Computed values

HSE predicts that the (110) surface of Mg2NiAg (Fm-3m) (6.7 Å film) has a work function of 4.00 eV.
GGA-PBEsol predicts that vanadium substituting for Fe in L12 Fe$_{3}$Ga (Pm$\bar{3}$m) (sublattice concentration 1/24) (remark: doubtful) has a substitution energy of -0.05 eV.
GGA-PBEsol predicts that the (001) surface of Cs4PtO4 (I4/m) (8.8 Å film) has a density of states within about 0.2 eV of the Fermi level of 1.129 states/eV per atom.
r2SCAN+rVV10 predicts that a neutral missing As atom (V$_{As}$) (site 1 of 4) in In$_{5}$Al$_{3}$As$_{4}$Sb$_{4}$ (R3m) (cell size N$_{atoms}$ = 48) has a net spin moment of the cell of 0.930 μB and a largest spin moment on one atom of 0.117 μB.
GGA-PBEsol gives Mo3Co5 (Cmmm) a transverse speed of sound in a polycrystal of 3.510 km/s and an elastic Debye temperature of 512.2 K.
GGA-PBEsol gives a (100)-oriented BaSr$_{4}$Ca$_{8}$ surface (C2/m) (slab thickness = 6.3 Å) a work function of 2.66 eV.
r²SCAN gives a slab model of the (010) surface of Hf$_{2}$S$_{3}$ (~11 Å thick) a density of states within about 0.2 eV of the Fermi level of 0.399 states/eV per atom.
r²SCAN gives Co substituting for Mn (Co$_{Mn}$) in La$_{2}$MnPt$_{4}$Si$_{3}$ (P$\bar{4}$m2) (sublattice concentration 1/4) (remark: not the ground state) a substitution energy of 0.40 eV.
WC gives a neutral missing S atom (V$_{S}$) (next to 1 Au and 3 Cr) in AuCr$_{4}$GaS$_{8}$ (F$\bar{4}$3m) (28-atom cell, chemical potentials of the pure elements) (remark: not the ground state; doubtful: it includes the strain energy of another functional's geometry) a formation energy of 3.28 eV.
r2SCAN+D3(BJ) gives Ga substituting for Cd (Ga$_{Cd}$) (next to 4 Te) in Cd$_{4}$STe$_{3}$ (Pmm2) (sublattice concentration 1/16) a theoretical widest gap near the Fermi level of 0.923 eV and a theoretical gap between filled and empty levels of 0.000 eV.
HISS predicts that a 2D form of scandium thiophosphate (P$\bar{1}$) (1-layer-thick film) has an electron affinity of 4.10 eV.
r²SCAN gives a neutral missing Gd atom (V$_{Gd}$) in SrGd$_{2}$Al$_{2}$O$_{7}$ (I4/mmm) (cell size N$_{atoms}$ = 48) a net spin moment of the cell of 46 μB and a largest spin moment on one atom of 6.920 μB.
GGA-PBEsol gives a (010)-oriented MgCd$_{4}$Se$_{2}$Te$_{3}$ surface (Cm) (slab thickness = 6.7 Å) an ionization energy of 5.49 eV.
HSEsol predicts that MgLa$_{2}$Ni$_{4}$Ge$_{3}$ (P$\bar{4}$m2) has a density of states within about 0.4 eV of the Fermi level of 0.490 states/eV per atom.
vdW-DF-cx gives a (110)-oriented Co$_{2}$NiCu$_{2}$ surface (I4mm) (slab thickness = 6.9 Å) (remark: doubtful: it includes the strain energy of another functional's geometry) a surface energy of 2.80 J/m2.
r²SCAN gives Ge substituting for Al (Ge$_{Al}$) in CaGa$_{3}$Al (I4mm) (sublattice concentration 1/9) a density of states within about 0.4 eV of the Fermi level of 0.224 states/eV per atom.